Simulation summary

Boltzmann equation in PET-MAD, on a structure that the potential relaxed and DFT didn't run on SnO2 (P42/mnm), temperature: 300 finished: mean lattice thermal conductivity at 300 K by the Boltzmann equation in a learned potential = 44.96 W/(m K), lattice thermal conductivity in its best direction at 300 K by the Boltzmann equation in a learned potential = 59.71 W/(m K), lattice thermal conductivity in its worst direction at 300 K by the Boltzmann equation in a learned potential = 37.58 W/(m K), ratio of the best direction's lattice thermal conductivity to the worst's at 300 K by the Boltzmann equation in a learned potential = 1.59, mean lattice thermal conductivity with one isotope of each element at 300 K by the Boltzmann equation in a learned potential = 47.67 W/(m K), mean width of the phonons, as a share of their frequency, at 300 K by the Boltzmann equation in a learned potential = 0.70 % [lab value: thermal conductivity = 0.311 W/(cm K), or 31.1 W/(m K) (ceramic, 315 K, 98 wt% SnO2, bulk density 6.5 g/cm3)]
DFT (r2SCAN) run on LuCuO2 (P63/mmc) finished: density = 7.76 g/cm³, energy above competing phases = 31 meV/atom, cohesive energy = 6.05 eV/atom
DFT (r2SCAN) run on CrSi2-type NbGe2, spin-orbit: if heavy finished: phonon-limited resistivity at 300 K along the best direction in r2SCAN, with any correction for spin-orbit coupling = 46.87 μΩ cm, ratio of the highest to the lowest resistivity by direction in r2SCAN, with any correction for spin-orbit coupling = 1.37, phonon-limited resistivity at 77 K by Ziman's formula in r2SCAN, with any correction for spin-orbit coupling = 7.36 μΩ cm, rise of the phonon-limited resistivity with temperature at 300 K in r2SCAN, with any correction for spin-orbit coupling = 0.372 % per K, Drude lifetime of the electrons at 300 K in r2SCAN, with any correction for spin-orbit coupling = 7.2 fs, plasma energy in r2SCAN, with any correction for spin-orbit coupling = 3.45 eV
r²SCAN+U run on barium titanium oxide Ba3Ti3O8 (P-1) finished: net moment = 0.00 μB per atom
anisotropic Eliashberg theory in r²SCAN run on Sc-Al compound ScAl2 (P6_3/mmc) finished: superconducting temperature by anisotropic Eliashberg theory in r2SCAN = 0.0 K [lab value: ScAl2 (C15 (Cu2Mg type), Fd-3m): superconducting temperature = 1.02 K]
r²SCAN+rVV10 run on Cs2MgGeTe4 (Fddd) finished: density = 4.48 g/cm³, energy above competing phases = -10 meV/atom, cohesive energy = 3.08 eV/atom
DFT (r2SCAN) run on ytterbium osmium hydride Yb2OsH6 (Fm-3m), temperature: 300 finished: lattice thermal conductivity in its best direction at 300 K by the Boltzmann equation in r2SCAN = 8.97 W/(m K), mean lattice thermal conductivity with one isotope of each element at 300 K by the Boltzmann equation in r2SCAN = 9.34 W/(m K), share of the heat-carrying phonons' scattering that is by four-phonon collisions at 300 K by the Boltzmann equation in r2SCAN = 19.0 %, free path beyond which half of the heat is carried at 300 K by the Boltzmann equation in r2SCAN = 57.6 nm, lattice thermal conductivity along a at 300 K by the Boltzmann equation in r2SCAN = 8.97 W/(m K), lattice thermal conductivity along b at 300 K by the Boltzmann equation in r2SCAN = 8.97 W/(m K)
r²SCAN+rVV10 run on Si2TeS3 (P222_1) finished: volume = 24.6 Å³ per atom